Simulation summary

According to r²SCAN, an H atom (neighbours Zn at 1.66 Å (which has 4 O), Ga at 1.70 Å (4 O); nearest O at 2.38 and 2.48 Å) at interstitial H (charge -1; as H on metal; nearest metals Zn at 1.7 Å, Ga at 1.7 Å, Zn at 2.8 Å, Zn at 2.9 Å and Ga at 3.1 Å) in a-In–Ga–Zn–O with cation ratio In:Ga:Zn = 5:1:3 (remark: such values missed their lab check, which had only other elements; a learned potential made the glass; usually not the lowest form at this charge; includes a lasting rearrangement of the glass) has a quadrupole coupling C_Q of ²H of 0.071 MHz and a field-gradient asymmetry η of 0.33. According to PBEsol + Boltzmann transport with a constant mean free path, monoclinic SrPt2As2 in P21/c, No. 14 (r2SCAN-optimized geometry with lattice parameters b < c < a) (remark: not checked against measurements) has a transverse orbital magnetoresistance Δρ/ρ (averaged over three axes, with field times mean free path at 100 T nm) of 5.4 %, a transverse orbital magnetoresistance Δρ/ρ (averaged over three axes, with field times mean free path at 1000 T nm) of 100 %, a longitudinal orbital magnetoresistance Δρ/ρ (averaged over three axes, with field times mean free path at 100 T nm) of 3.0 % and a longitudinal orbital magnetoresistance Δρ/ρ (averaged over three axes, with field times mean free path at 1000 T nm) of 38 %. According to r2SCAN-D4//ωB97X-D3(BJ) (ωB97X-V for some structures), the gas-phase reaction Ru(dmbd)(CO)2 + C6H5OH → RuH(OC6H5)(dmbd)(CO)2 (second reactant: a molecular model of a phenolic hydroxyl; surface modeled: an oxidised carbon mask, or a resist; dmbd: 2,3-dimethylbutadiene) (remark: not checked against measurements) has a reaction enthalpy at 298 K of -21.5 kJ/mol. At the PBEsol level, the band of the antisymmetric N-C stretch of CH3 bonded to N (mixed with the rock of CH3 bonded to N; skeletal bend at Si bonded to two C, N and O; one mode per cell) at the reacting site after the step O-H* + SiMe2(NMe2)2 → O-SiMe2(NMe2)* + HNMe2 on low-cristobalite SiO2(101) (single-silanol coverage: 4.9 nm⁻²) (lateral cell size 1.6 nm²) (remark: not checked against measurements; the product may have lower forms) shows an infrared intensity (per cell, field normal to the surface) of 0.0 km/mol. According to LAK on r2SCAN geometries, an O atom (bonded to 2 Ga and 1 Zn; 3.89 Å from the defect) at interstitial H (charge -1; as H on metal; nearest metals Zn at 1.6 Å, Zn at 1.7 Å, Zn at 3.0 Å, Ga at 3.1 Å and Zn at 3.2 Å) in InGaZnO4 with an amorphous structure (remark: such values missed their lab check; a learned potential made the glass; usually not the lowest form at this charge) has a quadrupole coupling C_Q of ¹⁷O of 4.38 MHz. According to DD-PBE0 on HSE06 geometries, substitutional As on the Al site in wurtzite aluminum nitride (charge -1, spin 1/2, about Cs symmetry, nucleus: Al with 4 N at 1.89 to 1.90 Å, 2.81 Å from the atom with the most spin, mean of 2 alike) (remark: this charge is never the stable one) has a quadrupole coupling eQVzz/h of ²⁷Al of -1.68 MHz and a net spin on the atom (in its Voronoi cell) of 0.040 electrons. According to r2SCAN+rVV10, an O atom (in C5H6OZr; bonded to H and Zr, and to Zr of the surface) of the adsorbed product of the step (O)2Zr(C5H5)(NMe2)* + H2O → (O)2Zr(C5H5)(OH)* + HNMe2 (earlier: ZrCp(NMe2)3 binds at O-H and loses NMe2 as HNMe2, then the grafted group loses NMe2 as HNMe2 to another O-H) on hydroxylated (-111) surface of monoclinic ZrO2 with 4.5 bridging OH groups per nm² (adsorbate coverage of 0.75 per nm²) (remark: the product may have lower forms) has a bond length O-H of 0.96 Å, a bond length O-Zr of 2.18 Å, a bond length O-Zr (to the surface) of 2.19 Å and a height above the adsorbate-free surface's top heavy atom of 0.7 Å. At the r²SCAN level, a free-standing (110) slab, 2.9 nm thick, of cubic molybdenum (Mo) in Im-3m, No. 229 (13 layers of atoms, upper face decorated with ordered hydrogen adatoms at an areal density of 7.1 nm⁻²) (remark: not checked against measurements) shows an adsorption energy per H atom (against ½ H2, negative if bound, without zero-point energy) of -0.81 eV. According to r2SCAN+rVV10, Zr(NMe2)4 adsorbed on bare InP(110) (associative (non-dissociative) adsorption at 0.68 nm⁻²) has a net Bader charge on the adsorbate of 0.13 e and a vacuum level shift on adsorption of -1.04 eV. According to a collision-limit estimate on CCSD(T)//PBE0-D3(BJ), the gas-phase reaction Zn(OiPr)2 → Zn(OiPr) + OiPr (remark: not checked against measurements) has a log10 of an upper bound on the high-pressure rate constant in s⁻¹ (200 °C) of -22.0, a log10 of an upper bound on the high-pressure rate constant in s⁻¹ (300 °C) of -14.7 and a log10 of an upper bound on the high-pressure rate constant in s⁻¹ (400 °C) of -9.5. At the r2SCAN+rVV10 level, a shorted FeCAP made of (001)-oriented Pca21 Hf0.5Zr0.5O2 and W(110) electrodes (6 cation planes thick, ordered alloy, bcc W strained to fit the film, abrupt single-domain model, polarization counted from cubic fluorite, at the interface that the polarization points toward) (remark: not checked against measurements) shows an areal density of contacts from the film's O to the electrode's W of 8.8 per nm², a shortest length of contacts from the film's O to the electrode's W of 2.02 Å, a mean length of contacts from the film's O to the electrode's W of 2.09 Å, an areal density of contacts from the film's Zr to the electrode's W of 15.1 per nm², a shortest length of contacts from the film's Zr to the electrode's W of 2.81 Å and a mean length of contacts from the film's Zr to the electrode's W of 3.25 Å. According to HSE06 (relaxed in HSE06), the N dopant at the O site of amorphous In-Zn-O with cation ratio In:Zn = 5:1 (at an O site originally bonded to Zn at 2.04 Å, In at 2.27 Å, In at 2.32 Å, In at 2.43 Å, In at 2.53 Å) (remark: a learned potential made the glass; not checked against measurements, and a related check on crystals missed; one site in one model) has a transition level below conduction band (+1/0) of 0.21 eV, a transition level below conduction band (0/-1) of 0.48 eV, a transition level above valence band (+1/-1) of 1.59 eV, a transition level above valence band (+1/0) of 1.73 eV and a transition level above valence band (0/-1) of 1.46 eV. At the r²SCAN level, Zn at an interstitial site in diamond-cubic germanium in Fd-3m, No. 227 (zero net charge) (remark: sensitive to a small gap between the defect's levels) shows an on-site force constant of Zn (in any direction) of 4.8 eV/Å². According to HSE06, one added water molecule (whole or as two hydroxyls) in amorphous In-Ga-Zn oxide (In:Ga:Zn = 2:3:1) (mean over sites beside voids) (remark: a learned potential made the glass; not checked against measurements, and a related check on crystals missed) has an energy as two hydroxyls less that as the whole molecule of -0.59 eV. According to r2SCAN+rVV10, one H2O molecule in hydrogenated amorphous silicon carbide (SiC:H) with 42% H (modelled as Si40C44H60) (at one cell's lowest site, centred 2.52 Å from the nearest atom of the undisturbed glass, closest contact H to H 1.72 Å, at rest) (remark: the glass is a bond-switching model) has a harmonic wavenumber of the guest with the glass held still (7th highest mode) of 150 cm-1, a harmonic wavenumber of the guest with the glass held still (8th highest mode) of 90 cm-1 and a harmonic wavenumber of the guest with the glass held still (9th highest mode) of 50 cm-1. At the r²SCAN level, F on O's site next to a vacancy of O in monoclinic HfO2 in P21/c (in its lowest form at each charge) (remark: the supercell may bias an open shell's anisotropy; not checked against measurements) shows a slope of the formation energy with tensile biaxial strain in the (001) plane (charge 0) of -17 meV/% and a slope of the formation energy with tensile strain under uniaxial stress along [100] (charge 0) of -4 meV/%. According to transition-state theory on optB88-vdW//r2SCAN+rVV10, the reaction ZrCl4 → ZrCl3* + Cl* at a full inhibitor layer of butanethiol (bound by BuSH → C4H9S* + ½ H2; 5.6 per nm²), less one molecule per cell, on bare TiN(100) (1.78 nm² cell, gas at 10 Pa) (remark: not checked against measurements; an unconfirmed saddle; its electronic state is in doubt; other bonds change too; the inhibitors move aside, over an unknown barrier; the reference layer relaxed to a lower form; with estimated vibrations) has a log10 of the net rate per site in s⁻¹, ignoring competing reactions (150 °C) of -11.8, a log10 of the net rate per site in s⁻¹, ignoring competing reactions (250 °C) of -9.8 and a log10 of the net rate per site in s⁻¹, ignoring competing reactions (350 °C) of -9.7. At the PBE0-D3(BJ)//ωB97X-D3(BJ) level, the gas-phase dissociative electron attachment e⁻ + PI2 → PI⁻ + I (remark: not checked against measurements) shows a thermochemical threshold energy at 0 K of 0.74 eV. At the HSE06-D3(BJ)//r2SCAN+rVV10 level, the reaction Zr(C2H5)3* + F* + Zn(C2H5)2(g) → Zr(C2H5)4* + ZnF(C2H5)(g) at a top Zr atom (originally bonded to already come out onto the surface, 6.4 Å from its site, and has 6 F) on fluorinated monoclinic ZrO2(-111), with 18.0 F per nm² (in a rebuilt form of the surface, 1.33 nm² cell) (remark: not checked against measurements; includes a rearrangement of the surface; the surface has many rebuilt forms, and lower ones may exist; the surface is metastable, as it has a lower form) shows a reaction energy of the ligand's uptake of 1.40 eV. According to transition-state theory on rev-vdW-DF2//r2SCAN+rVV10, H2O adsorbed on a full inhibitor layer of butanethiol (bound by BuSH + OH* → C4H9S* + H2O; 5.6 per nm²) on Cu2O(100) slab with 5.6 bridge-bonded OH per nm² (native Cu oxide model) (supercell area 1.43 nm², p_gas = 10 Pa) (remark: r2SCAN+rVV10 missed its lab check on layers' densities and losses) has a log10 of the equilibrium fractional coverage by the intact molecule, ignoring reactions (250 °C) of -8.3. At the LDA level, wurtzite GaN with Er on 41.7% of the cation sites (stress-free, one quasi-random Ga28Er20N48 cell) (remark: not checked against measurements) shows a longitudinal sound speed along c at open circuit of 5.34 km/s. According to LDA, ZrO2 in the polar orthorhombic Pca2_1 structure with La replacing 6.25% and Ti replacing 3.12% of the cations, charge-balanced by vacancies on 1.56% of the O sites (no applied stress, one quasirandom Zr29La2TiO63 supercell, single-domain homogeneous reversal by way of the T phase (P4_2/nmc)) (remark: not checked against measurements) has a switching barrier of 20.2 meV per formula unit, an energy of the reversed state relative to the start, with the dopants left in place of 3.7 meV per formula unit and a spontaneous polarization (half the charge switched along c) of 48.9 μC/cm². At the r2SCAN+rVV10//rev-vdW-DF2 level, Zn(C2H5) adsorbed on Ir(111) (remark: the same calculation in rev-vdW-DF2 missed its lab check) shows a formation energy (against Zn(s), CH4(g) and H2(g)) of 0.45 eV. At the r2SCAN + transition-state theory with a kT/h prefactor level, a Ge dangling bond with three Ge back-bonds in the near-interface region of Ge(001) covered by GeO2 (0.9 Å into the Ge from interface 1, total charge +1, reaction: Ge-H + H on an anion → bare Ge + H2) (remark: one path at one site in one model; a lower spin state wasn't relaxed; not checked against measurements) shows a log10 of the zero-point-corrected forward rate per second (at 125 °C) of -1.0 and a log10 of the zero-point-corrected forward rate per second (at 400 °C) of 4.9.